Simulation summary

barium rhodium iridium silicide Ba$_2$RhIrSi$_2$ [P$\bar{4}$m2], 193Ir Mössbauer effect
functional: r2SCAN+rVV10
chemical isomer shift of Ir relative to iridium metal: 0.23 mm/s

Gd2YMg3RhIr2 [Amm2], 193Ir Mössbauer spectrum
functional: DFT-r2SCAN
chemical isomer shift of Ir relative to iridium metal: 2.29 mm/s

Ba3ScIrO6 [R-3c], 193Ir Mössbauer spectrum
functional: DFT-r2SCAN
chemical isomer shift of Ir relative to iridium metal: -1.62 mm/s

magnesium ruthenium iridium silicide MgRuIrSi [F$\bar{4}$3m], 193Ir Mössbauer effect
functional: DFT-r2SCAN
chemical isomer shift of Ir relative to iridium metal: -0.49 mm/s
Ir quadrupole splitting: 0.00 mm/s

Zr$_3$IrCu$_2$ intermetallic [Cmmm], 193Ir Mössbauer effect
functional: DFT-r2SCAN
chemical isomer shift of Ir relative to iridium metal: 2.30 mm/s

SrIrSbO6 [P-31c], 193Ir Mössbauer spectrum
functional: DFT-r2SCAN
chemical isomer shift of Ir relative to iridium metal: -0.04 mm/s

Ir$_2$InGa$_2$ intermetallic [I4/mmm], 193Ir Mössbauer effect
functional: DFT-r2SCAN
chemical isomer shift of Ir relative to iridium metal: -0.14 mm/s

YScNiIr intermetallic [F$\bar{4}$3m], 193Ir Mössbauer effect
functional: DFT-r2SCAN
chemical isomer shift of Ir relative to iridium metal: 2.20 mm/s
Ir quadrupole splitting: 0.00 mm/s

LaIrZn$_2$ intermetallic [R3m], 193Ir Mössbauer effect
functional: DFT-r2SCAN
chemical isomer shift of Ir relative to iridium metal: 1.14 mm/s

Y$_2$Ir$_2$Zn intermetallic [C2/c], 193Ir Mössbauer effect
functional: DFT-r2SCAN
chemical isomer shift of Ir relative to iridium metal: 1.68 mm/s

TiMnCo2Ir2Ga2 [P-4m2], 193Ir Mössbauer spectrum
functional: DFT-r2SCAN
chemical isomer shift of Ir relative to iridium metal: 0.50 mm/s

Rh$_3$IrPt$_4$ intermetallic [C2/m], 193Ir Mössbauer effect
functional: DFT-r2SCAN
chemical isomer shift of Ir relative to iridium metal: -0.11 mm/s